DFT results

cubic barium stannate (100)/tetragonal BST50(110) [perovskite (100)] junction by r2SCAN+rVV10 -> work of separation 2.70 J/m², shortest distance across 1.99 Å, interface dipole -3.23 eV
CsK$_{2}$YNb$_{2}$O$_{8}$ (space group No. 156) by r2SCAN meta-GGA -> magnetic moment 0.00 μB per atom
hexagonal gallium nitride (10$\bar{1}$0) covered by hexagonal magnesium(10$\bar{1}$0) by r2SCAN+rVV10 with HSE06 band edges (remark: this method failed a lab check: a barrier's change between two metals on one substrate) -> electron barrier 1.47 eV, hole barrier 1.73 eV; vs experimental value: Mg on GaN: Schottky barrier for electrons 0.77 eV (ion sputtered and annealed surface, XPS), Schottky barrier for holes 1.92 eV (ion sputtered and annealed surface, XPS)
Be$_{3}$Ga$_{8}$GeSi$_{2}$B$_{2}$As$_{16}$ (space group No. 81) by G₀W₀@r2SCAN (with r2SCAN's spin-orbit coupling added) -> calculated least direct gap by G0W0 with spin-orbit coupling 1.43 eV
delafossite PtCoO$_{2}$(01$\bar{1}$2)/monoclinic zirconia(11$\bar{1}$) junction by r2SCAN+rVV10 -> shortest distance across 1.86 Å, interface dipole 0.251 eV
rhombohedral gallium oxide (0001)/rhombohedral magnesium titanate (0001) stack by r2SCAN+rVV10 with HSE06 band edges -> valence offset (film less substrate) 0.779 eV, conduction offset (film less substrate) 0.147 eV
rhombohedral scandium borate (10$\bar{1}$4) covered by titanium disilicide (010) [Cmcm] by r2SCAN+rVV10 with HSE06 band edges (remark: this method failed a lab check: a barrier's change between two metals on one substrate) -> electron barrier 1.50 eV, hole barrier 4.81 eV
In3ClF2 (space group R3) by r2SCAN+rVV10 -> formation energy -1.51 eV per atom
trigonal silica(10$\bar{1}$0)/rhombohedral alumina(01$\bar{1}$2) stack by r2SCAN+rVV10 with HSE06 band edges -> valence offset (film less substrate) -0.281 eV, conduction offset (film less substrate) -0.613 eV
cementite-type Pd$_{3}$P, partner: Cu(001) by r2SCAN meta-GGA -> work of adhesion to Cu(001) by r2SCAN 2.33 J/m², wetting ratio with Cu(001) by r2SCAN 0.67, energy of the interface with Cu(001) by r2SCAN 0.78 J/m²
rock-salt lithium fluoride (100)/trigonal lanthanum oxysulfide (0001) stack, coincidence cell 2 by r2SCAN+rVV10 with HSE06 band edges -> valence offset (film less substrate) -3.90 eV, conduction offset (film less substrate) 3.87 eV
zinc-blende beryllium telluride (110)/monoclinic barium dititanate (10$\bar{1}$) stack by r2SCAN+rVV10 with HSE06 band edges -> valence offset (film less substrate) 3.11 eV, conduction offset (film less substrate) 1.92 eV